DFT results

SrNi4P2 in Cmmm by SG4 -> DOS within ~0.2 eV of E_F 0.851 states/eV per atom
Y3C(010) surface in Immm, 7.4 Å film by HSE12s -> DOS within ~0.2 eV of E_F 0.665 states/eV per atom
Hf2TiTe6 in R-3, two-dimensional (2D) nanosheet, 1 layer by DFT-PBEsol (remark: doubtful: the k-mesh, or the interpolation on it, may be too coarse) -> DOS within ~0.2 eV of E_F 0.430 states/eV per atom
ZrTiN(100) surface in Pmn2_1, 4.7 Å film by DFT (r2SCAN) -> DOS within ~0.2 eV of E_F 0.951 states/eV per atom